Relaxed structures from a DFT study of S on Zn's site at the perfect screw dislocation in ZnS (F-43m)

They can include metastable forms and reference structures, such as a clean host or a free molecule. Learned potentials proposed many of the starting structures, and made any amorphous part.

The defect in the dipole's cell (S289Zn287, charge -2), relaxed in r2SCAN:
576
Lattice="20.1315 -18.6379 1.9058 19.5898 18.6379 -1.9058 0 0 15.2456" pbc="T T T"
S 11.746 8.868 -0.869
Zn 27.187 9.74 -0.78
S 16.154 5.778 -0.579
S 22.762 5.867 -0.551
S 24.962 9.023 -0.646
Zn 13.938 9.659 -0.645
S 13.945 11.98 -0.592
Zn 18.35 6.58 -0.514
S 18.354 8.914 -0.524
Zn 20.548 9.714 -0.52
Zn 22.736 12.842 -0.454
S 20.544 12.046 -0.406
Zn 16.124 12.783 -0.426
S 16.11 15.104 -0.201
S 22.698 15.172 -0.228
Zn 18.279 15.91 -0.154
S 1.881 -0.376 0.14
Zn 4.058 0.428 0.202
Zn 37.169 0.36 0.216
Zn 25.192 -2.596 0.33
S 34.997 -0.442 0.286
Zn 27.086 0.736 0.317
Zn 11.926 -2.753 0.403
S 8.469 -0.357 0.407
Zn 30.586 0.16 0.447
S 4.026 2.75 0.438
Zn 32.751 3.415 0.542
S 28.574 -0.989 0.578
S 30.603 2.559 0.649
Zn 6.215 3.531 0.624
S 32.721 5.765 0.734
S 6.215 5.853 0.681
S 29.907 -3.77 0.859
Zn 8.426 6.59 0.915
Zn 29.747 -5.993 0.984
Zn 28.319 6.599 0.974
Zn 9.798 -5.77 1.112
S 10.65 2.664 1.087
Zn 25.97 3.732 1.146
S 28.295 8.951 1.094
Zn 10.656 9.591 1.053
Zn 10.635 0.339 1.172
S 12.85 5.756 1.164
S 26.048 6.026 1.177
S 7.592 -6.554 1.284
Zn 12.862 3.425 1.299
Zn 15.048 6.548 1.313
S 15.05 8.877 1.273
Zn 23.856 9.748 1.294
S 9.809 -3.436 1.353
S 19.458 5.82 1.396
Zn 21.656 6.621 1.359
S 21.659 8.957 1.378
Zn 17.242 9.678 1.38
S 23.855 12.084 1.431
S 17.269 2.68 1.469
S 23.865 2.767 1.463
Zn 19.464 3.484 1.508
S 17.242 12.007 1.474
Zn 19.427 12.809 1.514
Zn 31.833 -2.834 1.639
Zn 5.294 -2.665 1.616
S 15.123 -0.465 1.588
Zn 17.312 0.349 1.68
S 19.398 15.136 1.73
Zn 21.577 15.943 1.708
S 21.71 -0.368 1.786
Zn 23.93 0.396 1.862
S 19.672 -3.503 2.088
Zn 15.261 -2.77 2.088
Zn 21.871 -2.682 2.138
S 5.169 -0.359 2.09
S 38.309 -0.409 2.087
Zn 0.764 0.398 2.069
Zn 33.765 0.283 2.24
S 17.562 -15.946 2.336
Zn 19.747 -15.147 2.303
Zn 19.72 -5.826 2.307
S 13.086 -3.564 2.314
S 26.301 -3.427 2.285
Zn 28.527 -2.774 2.324
Zn 7.338 0.443 2.317
S 19.746 -12.816 2.418
Zn 21.939 -12.015 2.443
S 21.945 -9.686 2.435
Zn 17.527 -8.965 2.443
S 17.525 -6.635 2.353
S 24.145 -6.558 2.393
S 31.609 -0.549 2.4
Zn 36.003 3.434 2.356
Zn 15.323 -12.093 2.503
Zn 24.145 -8.882 2.516
Zn 13.111 -5.881 2.548
Zn 26.357 -5.755 2.518
S 27.785 1.297 2.505
S 33.815 2.64 2.456
S 7.33 2.758 2.543
S 15.331 -9.756 2.563
Zn 29.477 3.269 2.589
S 28.557 -9.726 2.723
Zn 31.591 6.552 2.664
Zn 10.907 -8.927 2.838
S 29.426 5.734 2.804
S 30.825 -6.755 2.922
Zn 9.534 3.464 2.95
S 9.537 5.792 2.855
S 10.905 -6.588 2.971
S 11.76 8.843 2.989
Zn 27.185 9.73 3.029
S 27.073 3.171 3.12
Zn 11.753 6.526 3.061
Zn 24.946 6.664 3.144
Zn 32.98 -5.904 3.234
Zn 6.472 -5.789 3.223
S 11.803 -0.532 3.228
S 13.962 2.636 3.238
S 16.154 5.774 3.234
S 24.964 8.999 3.189
Zn 13.952 9.638 3.179
S 13.962 11.957 3.246
S 22.752 5.868 3.267
Zn 18.35 6.577 3.297
S 18.353 8.911 3.287
Zn 20.546 9.712 3.293
Zn 8.594 -2.628 3.412
Zn 13.981 0.296 3.447
S 20.559 2.724 3.426
Zn 16.158 3.439 3.356
Zn 22.759 3.528 3.356
S 20.543 12.045 3.407
Zn 16.136 12.771 3.393
Zn 22.734 12.843 3.358
S 33.008 -3.599 3.502
S 6.423 -3.449 3.474
Zn 35.143 -2.762 3.646
S 18.41 -0.422 3.621
S 16.123 15.093 3.628
S 22.698 15.173 3.585
S 25.05 -0.295 3.724
Zn 20.6 0.389 3.659
Zn 18.288 15.909 3.663
S 16.367 -3.552 4.013
Zn 18.553 -2.74 3.967
S 1.885 -0.376 3.95
Zn 4.061 0.43 4.014
Zn 37.161 0.354 4.015
S 22.994 -3.466 4.056
Zn 25.2 -2.537 4.141
S 34.987 -0.454 4.081
S 20.863 -15.914 4.196
S 20.826 -6.6 4.225
Zn 11.923 -2.757 4.214
S 8.47 -0.358 4.22
S 4.03 2.752 4.249
Zn 23.049 -15.115 4.253
Zn 18.621 -12.065 4.329
S 18.633 -9.732 4.348
Zn 20.829 -8.927 4.333
Zn 16.411 -5.876 4.254
Zn 23.027 -5.779 4.274
S 16.429 -12.864 4.396
S 23.046 -12.788 4.351
S 25.248 -9.674 4.438
S 14.218 -6.663 4.442
Zn 32.674 3.408 4.391
Zn 6.219 3.539 4.436
Zn 25.243 -11.998 4.478
Zn 14.215 -8.994 4.482
S 27.457 -6.579 4.462
S 29.702 -3.538 4.512
Zn 30.26 0.297 4.533
S 6.221 5.862 4.493
Zn 27.458 -8.899 4.595
S 30.468 2.645 4.582
S 32.697 5.762 4.551
S 12.011 -9.739 4.708
Zn 29.679 -5.826 4.708
Zn 28.293 6.536 4.728
Zn 8.431 6.609 4.727
Zn 10.637 9.691 4.84
Zn 9.794 -5.777 4.923
S 10.652 2.664 4.902
S 28.282 8.901 4.893
Zn 10.636 0.339 4.986
S 12.855 5.752 4.993
S 26.057 5.84 5.005
S 7.59 -6.564 5.096
Zn 12.865 3.421 5.119
Zn 25.933 3.467 5.139
Zn 15.055 6.541 5.131
S 15.058 8.868 5.098
Zn 23.851 9.753 5.108
S 9.806 -3.442 5.165
S 19.454 5.818 5.21
Zn 21.649 6.618 5.178
S 21.656 8.956 5.191
Zn 17.248 9.672 5.197
S 23.854 12.086 5.244
S 28.261 -0.582 5.293
S 17.265 2.676 5.283
S 23.767 2.729 5.296
Zn 19.46 3.482 5.32
S 17.247 12.001 5.295
Zn 19.43 12.808 5.329
Zn 31.762 -2.764 5.36
Zn 5.294 -2.663 5.429
S 15.114 -0.473 5.402
Zn 17.3 0.344 5.498
Zn 23.853 0.36 5.501
S 19.4 15.135 5.548
Zn 21.578 15.944 5.522
S 21.656 -0.396 5.6
S 19.654 -3.519 5.895
Zn 15.254 -2.779 5.899
Zn 21.853 -2.709 5.914
S 5.172 -0.356 5.902
S 38.311 -0.41 5.887
Zn 0.766 0.399 5.875
Zn 33.817 0.299 6.03
S 17.551 -15.953 6.144
Zn 19.737 -15.154 6.111
Zn 19.709 -5.841 6.115
S 13.079 -3.574 6.126
S 26.3 -3.467 6.093
Zn 7.341 0.448 6.129
S 19.738 -12.823 6.229
S 21.937 -9.696 6.246
S 17.515 -6.646 6.165
S 24.13 -6.575 6.203
S 31.656 -0.512 6.206
Zn 15.304 -12.104 6.316
Zn 21.932 -12.023 6.254
Zn 17.517 -8.976 6.255
Zn 24.138 -8.895 6.325
Zn 26.337 -5.77 6.328
Zn 28.519 -2.642 6.271
S 33.816 2.648 6.263
S 15.321 -9.766 6.376
Zn 13.101 -5.893 6.358
S 7.334 2.765 6.354
S 28.559 -9.702 6.537
Zn 29.353 3.458 6.515
Zn 31.586 6.553 6.482
Zn 10.89 -8.952 6.641
S 29.378 5.803 6.645
S 30.774 -6.629 6.672
S 9.539 5.809 6.665
S 10.897 -6.607 6.78
Zn 9.537 3.477 6.759
S 11.739 8.902 6.779
Zn 27.185 9.718 6.824
S 27.16 2.719 6.93
Zn 11.745 6.573 6.862
Zn 24.958 6.642 6.914
Zn 32.964 -5.875 7.033
Zn 6.472 -5.79 7.033
S 11.803 -0.535 7.042
S 24.968 8.979 6.985
Zn 13.943 9.658 6.985
S 13.943 11.979 7.045
Zn 27.171 0.361 7.051
S 13.966 2.63 7.053
S 16.159 5.77 7.051
S 22.754 5.864 7.079
Zn 18.353 6.575 7.114
S 18.358 8.908 7.103
Zn 20.549 9.712 7.107
Zn 8.595 -2.628 7.223
Zn 16.162 3.436 7.173
Zn 22.724 3.526 7.195
S 20.546 12.045 7.22
Zn 16.126 12.777 7.201
Zn 22.736 12.843 7.172
S 32.953 -3.564 7.254
S 6.424 -3.45 7.285
Zn 13.983 0.292 7.265
S 20.539 2.721 7.251
Zn 35.113 -2.761 7.443
S 18.404 -0.425 7.44
S 16.098 15.099 7.429
S 22.7 15.173 7.398
S 24.975 -0.36 7.454
Zn 20.589 0.389 7.48
Zn 18.271 15.908 7.471
S 16.362 -3.556 7.824
Zn 18.546 -2.743 7.775
S 1.888 -0.374 7.758
Zn 4.064 0.433 7.824
Zn 37.182 0.358 7.82
S 22.966 -3.472 7.861
Zn 25.174 -2.653 7.923
S 35.009 -0.449 7.88
S 20.864 -15.913 8.002
S 20.821 -6.602 8.037
Zn 11.923 -2.76 8.026
S 8.469 -0.358 8.031
Zn 16.415 -15.198 8.068
Zn 23.05 -15.112 8.063
Zn 18.62 -12.064 8.14
Zn 20.828 -8.928 8.144
Zn 16.406 -5.879 8.066
Zn 23.022 -5.791 8.084
S 4.034 2.756 8.059
S 16.427 -12.86 8.207
S 23.049 -12.785 8.162
S 18.631 -9.732 8.159
Zn 30.45 0.313 8.234
Zn 32.693 3.427 8.199
Zn 6.222 3.545 8.247
Zn 25.246 -11.993 8.29
S 25.249 -9.667 8.251
Zn 14.207 -8.996 8.293
S 14.213 -6.665 8.254
S 27.452 -6.562 8.279
S 29.675 -3.47 8.338
S 6.225 5.87 8.305
Zn 27.456 -8.885 8.413
S 30.492 2.668 8.373
S 32.701 5.777 8.364
S 12.001 -9.739 8.52
Zn 29.662 -5.782 8.526
Zn 8.434 6.622 8.539
Zn 28.281 6.603 8.582
Zn 9.793 -5.781 8.73
S 10.652 2.668 8.71
S 28.283 8.947 8.713
Zn 10.628 9.735 8.65
Zn 10.634 0.342 8.795
Zn 26.054 3.545 8.824
S 12.853 5.761 8.784
S 26.064 5.884 8.801
S 7.59 -6.572 8.9
Zn 12.863 3.429 8.922
Zn 15.051 6.55 8.937
S 15.056 8.878 8.898
Zn 23.861 9.74 8.911
S 9.807 -3.445 8.974
S 28.305 -0.367 8.995
S 19.46 5.82 9.027
Zn 21.656 6.621 8.99
S 21.661 8.956 9.004
Zn 17.246 9.678 9.004
S 17.267 2.676 9.104
S 23.86 2.765 9.079
Zn 19.457 3.485 9.149
S 17.244 12.006 9.099
S 23.858 12.077 9.051
Zn 19.428 12.811 9.137
Zn 31.788 -2.756 9.161
Zn 5.295 -2.663 9.24
S 15.123 -0.47 9.22
Zn 17.31 0.346 9.323
Zn 23.901 0.43 9.334
Zn 21.574 15.948 9.329
S 21.711 -0.376 9.397
S 19.397 15.138 9.351
S 19.656 -3.509 9.705
Zn 15.26 -2.775 9.714
Zn 21.847 -2.694 9.727
S 5.169 -0.357 9.714
S 38.322 -0.409 9.693
Zn 0.775 0.402 9.684
Zn 33.865 0.32 9.827
S 17.561 -15.949 9.947
Zn 19.746 -15.147 9.919
Zn 19.714 -5.832 9.929
S 13.084 -3.568 9.938
S 26.299 -3.416 9.903
Zn 7.338 0.447 9.939
S 19.746 -12.816 10.037
S 17.519 -6.638 9.976
S 24.142 -6.552 10.017
S 31.704 -0.5 9.978
Zn 15.311 -12.093 10.128
Zn 21.939 -12.014 10.064
S 21.946 -9.684 10.058
Zn 17.521 -8.968 10.067
Zn 24.146 -8.878 10.139
Zn 26.35 -5.741 10.148
Zn 28.482 -2.55 10.08
S 33.842 2.664 10.064
S 15.323 -9.757 10.186
Zn 13.106 -5.885 10.17
S 7.332 2.763 10.164
Zn 29.399 3.479 10.334
Zn 31.6 6.576 10.299
S 28.56 -9.687 10.351
Zn 10.899 -8.934 10.456
S 30.746 -6.574 10.494
S 9.539 5.805 10.472
S 29.395 5.831 10.459
S 10.901 -6.593 10.592
Zn 9.536 3.474 10.569
S 11.751 8.883 10.557
S 27.17 2.845 10.71
Zn 11.748 6.56 10.66
Zn 24.97 6.639 10.733
Zn 27.183 9.734 10.651
Zn 32.955 -5.866 10.844
Zn 6.474 -5.794 10.84
Zn 27.181 0.522 10.842
S 24.972 8.98 10.798
Zn 13.944 9.664 10.789
S 13.948 11.983 10.845
S 11.804 -0.531 10.852
S 13.963 2.637 10.859
S 16.156 5.777 10.858
S 22.766 5.863 10.888
Zn 18.35 6.582 10.923
S 18.354 8.915 10.912
Zn 20.547 9.715 10.915
Zn 8.595 -2.63 11.034
Zn 16.156 3.444 10.985
Zn 22.775 3.525 10.988
S 20.545 12.048 11.028
Zn 16.127 12.782 11.008
Zn 22.735 12.847 10.974
S 32.926 -3.558 11.071
S 6.425 -3.453 11.095
Zn 13.981 0.297 11.075
S 20.579 2.725 11.057
S 16.111 15.104 11.228
S 22.697 15.176 11.204
Zn 35.096 -2.763 11.257
S 18.445 -0.413 11.253
S 25.016 -0.315 11.252
Zn 20.643 0.393 11.298
Zn 18.278 15.915 11.277
S 16.376 -3.544 11.638
Zn 18.561 -2.731 11.594
S 1.882 -0.372 11.574
Zn 4.06 0.432 11.637
Zn 37.205 0.362 11.627
S 22.958 -3.454 11.667
Zn 25.146 -2.619 11.737
S 35.037 -0.447 11.675
S 20.872 -15.909 11.809
S 20.833 -6.589 11.849
Zn 11.926 -2.755 11.838
S 8.468 -0.359 11.841
Zn 16.439 -15.186 11.874
Zn 23.057 -15.106 11.873
Zn 18.632 -12.054 11.95
Zn 16.415 -5.867 11.879
Zn 23.035 -5.777 11.904
S 4.03 2.755 11.871
S 16.44 -12.849 12.015
S 23.054 -12.777 11.972
S 18.64 -9.721 11.969
Zn 20.837 -8.917 11.956
Zn 30.522 0.341 11.965
Zn 32.737 3.462 12.005
Zn 25.25 -11.981 12.102
S 25.255 -9.654 12.064
Zn 14.218 -8.982 12.105
S 14.222 -6.652 12.065
S 27.457 -6.537 12.094
Zn 6.218 3.54 12.058
S 6.221 5.864 12.115
Zn 27.462 -8.866 12.229
S 29.595 -3.361 12.222
S 30.555 2.711 12.166
S 32.726 5.805 12.174
S 12.01 -9.719 12.333
Zn 8.431 6.608 12.348
Zn 29.644 -5.689 12.369
Zn 28.293 6.602 12.408
Zn 10.645 9.678 12.433
Zn 9.797 -5.775 12.545
S 10.65 2.666 12.52
S 28.288 8.949 12.531
S 28.391 -0.088 12.626
Zn 10.633 0.341 12.605
S 12.851 5.759 12.591
S 26.072 5.889 12.626
S 7.591 -6.56 12.717
Zn 12.86 3.428 12.732
Zn 26.075 3.539 12.66
Zn 15.048 6.553 12.747
S 15.051 8.881 12.707
Zn 23.852 9.76 12.71
S 9.809 -3.44 12.787
S 19.458 5.822 12.832
Zn 21.655 6.62 12.795
S 21.659 8.957 12.81
Zn 17.242 9.681 12.816
S 17.274 2.682 12.906
S 23.879 2.778 12.897
Zn 19.469 3.487 12.946
S 17.242 12.009 12.909
S 23.854 12.092 12.858
Zn 19.427 12.811 12.948
Zn 31.757 -2.751 12.998
Zn 5.294 -2.664 13.049
S 15.129 -0.464 13.026
Zn 17.318 0.351 13.124
Zn 21.575 15.944 13.141
S 21.774 -0.359 13.219
Zn 23.987 0.455 13.189
S 19.396 15.138 13.162
S 19.677 -3.494 13.522
Zn 15.264 -2.769 13.525
S 5.168 -0.358 13.524
S 38.308 -0.405 13.521
Zn 0.764 0.401 13.504
Zn 21.873 -2.678 13.561
Zn 33.924 0.325 13.627
Zn 19.761 -15.14 13.728
Zn 19.725 -5.819 13.742
S 13.088 -3.563 13.75
S 26.272 -3.364 13.687
S 31.777 -0.493 13.714
Zn 7.337 0.444 13.75
S 17.58 -15.944 13.752
S 19.754 -12.809 13.847
S 17.53 -6.626 13.788
S 24.165 -6.53 13.833
Zn 28.292 -2.124 13.756
Zn 15.334 -12.075 13.939
Zn 21.947 -12.004 13.875
S 21.955 -9.674 13.868
Zn 17.533 -8.956 13.878
S 33.885 2.667 13.856
S 15.337 -9.74 13.997
Zn 24.154 -8.86 13.952
Zn 13.11 -5.88 13.983
Zn 26.383 -5.698 13.966
S 7.33 2.759 13.975
Zn 29.413 3.439 14.131
Zn 31.605 6.567 14.112
S 28.561 -9.704 14.156
Zn 10.903 -8.929 14.273
S 30.783 -6.653 14.251
S 9.537 5.796 14.284
S 29.407 5.803 14.273
S 10.905 -6.588 14.406
Zn 9.534 3.467 14.381
Zn 11.749 6.547 14.473
Zn 24.943 6.696 14.512
Zn 32.954 -5.852 14.647
S 27.17 2.856 14.577
Zn 6.473 -5.786 14.655
S 11.804 -0.529 14.661
S 13.964 2.638 14.668
Zn 8.595 -2.626 14.845
Zn 16.159 3.444 14.789
Zn 22.768 3.523 14.806
S 32.978 -3.55 14.866
S 6.424 -3.447 14.907
Zn 13.983 0.299 14.881
S 20.572 2.727 14.86
Zn 35.12 -2.747 15.057
S 18.442 -0.412 15.054
Zn 20.641 0.394 15.095
S 25.019 -0.284 15.165
S 16.378 -3.542 15.448
Zn 18.565 -2.729 15.407
S 22.988 -3.44 15.498
S 20.864 -15.91 15.628
Zn 16.47 -15.176 15.682
Zn 23.05 -15.112 15.686
S 20.839 -6.583 15.66
Zn 16.417 -5.866 15.69
Zn 23.039 -5.764 15.713
S 16.452 -12.842 15.826
S 23.047 -12.784 15.784
Zn 18.642 -12.048 15.762
S 18.646 -9.716 15.781
Zn 20.842 -8.911 15.767
Zn 25.244 -11.996 15.912
S 25.245 -9.672 15.872
Zn 14.22 -8.984 15.918
S 14.224 -6.653 15.877
S 27.471 -6.578 15.904
Zn 27.451 -8.897 16.033
S 12.014 -9.725 16.147
